DFT results

Within DFT-r2SCAN, Eu2Cu3P4 in P-4m2 (remark: the magnetic order is undecided) is found to have a largest atomic moment of 6.70 μB, a magnetisation of 1.02 T, a size of the spin polarisation at Fermi level of 43 % and a lead of parallel spins over the best other order of 3 meV per magnetic atom.

The (100) surface of Rh3SnB in Pm-3m was studied in RPBE, where its adsorption energy of N by RPBE equals -0.09 eV, its adsorption energy of O by RPBE equals -0.52 eV and its adsorption energy of N less that of O by RPBE equals 0.43 eV.

In2O3: In2O3 with 4 F added and 1 O removed, in charge state −1, structure 26af9a was studied in DFT-r2SCAN, where its energy from the start equals -0.05 eV.

ordered Zr0.5Ti0.5Pd in Pmmn was studied in DFT-r2SCAN, where its net moment equals 0.00 μB per atom.